Simulation summary

Formula	Functional	Remark	Result
BaB2Se6(001) on an InP(100) substrate	r2SCAN+rVV10	-	work of separation per unit area 0.275 J/m^2; shortest interatomic distance across the interface 2.83 Å; interface dipole -0.352 eV
Ba4As2O(101) on an InF3(0001) substrate	r2SCAN+rVV10	-	work of separation per unit area 1.66 J/m^2; shortest interatomic distance across the interface 2.45 Å; interface dipole -2.41 eV
PdGe(111) on a SrSn(010) substrate	r2SCAN+rVV10	-	work of separation per unit area 1.52 J/m^2; shortest interatomic distance across the interface 2.64 Å; contact potential difference Φ(PdGe) − Φ(SrSn) 2.43 eV
Ge2Sb2Te5(0001) on a rhombohedral MoS2(0001) substrate	r2SCAN+rVV10	-	work of separation per unit area 0.285 J/m^2; shortest interatomic distance across the interface 3.57 Å; interface dipole -0.189 eV
Cu(111) on a rhombohedral MoS2(0001) substrate	r2SCAN+rVV10	this method failed a lab check: work of separation	work of separation per unit area 0.852 J/m^2
Ru(0001) on an YTaO4(010) substrate	r2SCAN+rVV10	this method failed a lab check: a work of adhesion's change between two substrates	interface separation energy 0.990 J/m^2; interfacial work of adhesion (bounded above by 2γ of the metal) 0.986 J/m^2; equilibrium contact angle 134 deg
Nb(100) on an Y3Al5O12(100) substrate, fit 3	r2SCAN+rVV10	this method failed a lab check: work of separation	work of separation per unit area 2.18 J/m^2
TiGa3(112) on a NdN(100) substrate	r2SCAN+rVV10	this method failed a lab check: work of separation	work of separation per unit area 1.76 J/m^2
V2B3(010) on a Ba2ZrS4(101) substrate, fit 2	r2SCAN+rVV10	this method failed a lab check: work of separation	work of separation per unit area 2.09 J/m^2
hexagonal Co(0001) on a BaMg2As2(10-11) substrate	r2SCAN+rVV10	this method failed a lab check: work of separation	work of separation per unit area 1.41 J/m^2
CuZn(110) on Y2SiO5(−111) (X2 oxyorthosilicate structure)	r2SCAN+rVV10	this method failed a lab check: a work of adhesion's change between two substrates	interface separation energy 1.00 J/m^2; interfacial work of adhesion (bounded above by 2γ of the metal) 0.999 J/m^2; equilibrium contact angle 112 deg
HfC(100) on a Bi12SiO20(100) substrate	r2SCAN+rVV10	this method failed a lab check: work of separation	work of separation per unit area 1.21 J/m^2
GaP(100) on a hexagonal GaN(11-20) substrate	r2SCAN+rVV10	-	work of separation per unit area 1.81 J/m^2; shortest interatomic distance across the interface 1.92 Å; interface dipole -0.549 eV
As(0001) on an AgI(110) substrate	r2SCAN+rVV10	this method failed a lab check: work of separation	work of separation per unit area 0.175 J/m^2
PrHg(100) on a cubic CsPbBr3(100) substrate, fit 2	r2SCAN+rVV10	this method failed a lab check: work of separation	work of separation per unit area 1.78 J/m^2
Zn3P2(001) on a tetragonal BaTiO3(100) substrate	r2SCAN+rVV10	-	work of separation per unit area 0.953 J/m^2; shortest interatomic distance across the interface 1.94 Å; interface dipole 2.36 eV
TaO2(101) on a Mg(0001) substrate, fit 2	r2SCAN+rVV10	-	work of separation per unit area 1.03 J/m^2; shortest interatomic distance across the interface 2.05 Å; contact potential difference Φ(TaO2) − Φ(Mg) 0.405 eV
I4/mmm In(101) on Pm-3m ZrIr3(111)	r2SCAN+rVV10	-	work of separation per unit area 2.91 J/m^2; shortest interatomic distance across the interface 2.76 Å; contact potential difference Φ(In) − Φ(ZrIr3) -0.823 eV
Im-3m Na(100) on C2 Ni5Ge3(100)	r2SCAN+rVV10	-	work of separation per unit area 1.55 J/m^2; shortest interatomic distance across the interface 2.79 Å; contact potential difference Φ(Na) − Φ(Ni5Ge3) -2.15 eV
TbMg(110) on a LiO(11-20) substrate	r2SCAN+rVV10	this method failed a lab check: work of separation	work of separation per unit area 9.47 J/m^2
Bi2O2Se(112) on a ScAl3N4(010) [wurtzite (11-20)] substrate	r2SCAN+rVV10	-	work of separation per unit area 1.00 J/m^2; shortest interatomic distance across the interface 1.78 Å; interface dipole 0.110 eV
NbRh3(100) on a Ti3AlC(100) substrate	r2SCAN+rVV10	-	work of separation per unit area 4.76 J/m^2; shortest interatomic distance across the interface 2.05 Å; contact potential difference Φ(NbRh3) − Φ(Ti3AlC) 0.259 eV
Sr3GaN3(0001) on a CdF2(111) substrate	r2SCAN+rVV10	-	work of separation per unit area 1.55 J/m^2; shortest interatomic distance across the interface 2.22 Å; interface dipole -2.19 eV
NiGe(011) on a NiSi(011) substrate	r2SCAN+rVV10	-	work of separation per unit area 3.63 J/m^2; shortest interatomic distance across the interface 2.32 Å; contact potential difference Φ(NiGe) − Φ(NiSi) 0.0864 eV
Cu3Al(021) on a ScGe2(010) substrate	r2SCAN+rVV10	-	work of separation per unit area 2.65 J/m^2; shortest interatomic distance across the interface 2.36 Å; contact potential difference Φ(Cu3Al) − Φ(ScGe2) -0.362 eV
Mg(0001) on a Pt2B(10-10) substrate	r2SCAN+rVV10	-	work of separation per unit area 3.14 J/m^2; shortest interatomic distance across the interface 2.52 Å; contact potential difference Φ(Mg) − Φ(Pt2B) -1.42 eV
InN(10-10) on a LaYO3(110) substrate	r2SCAN+rVV10	-	work of separation per unit area 1.46 J/m^2; shortest interatomic distance across the interface 2.16 Å; interface dipole 2.56 eV
Ru(0001) on a Sb2O3(100) substrate	r2SCAN+rVV10	this method failed a lab check: a work of adhesion's change between two substrates	interface separation energy 0.970 J/m^2; interfacial work of adhesion (bounded above by 2γ of the metal) 0.975 J/m^2; equilibrium contact angle 134 deg
Pt(111) on a ferroelectric orthorhombic HfO2(210) substrate	r2SCAN+rVV10	this method failed a lab check: work of separation	work of separation per unit area 1.60 J/m^2
InAs(110) on a SiGe(110) substrate	r2SCAN+rVV10	-	work of separation per unit area 1.45 J/m^2; shortest interatomic distance across the interface 2.39 Å; interface dipole -0.572 eV
Fm-3m GeTe(110) on Fd-3m Ge(110), fit 2	r2SCAN+rVV10	-	work of separation per unit area 1.14 J/m^2; shortest interatomic distance across the interface 2.61 Å; interface dipole -0.237 eV
CaO(100) on a Sr4P2O(001) substrate	r2SCAN+rVV10	-	work of separation per unit area 0.633 J/m^2; shortest interatomic distance across the interface 2.55 Å; interface dipole -1.06 eV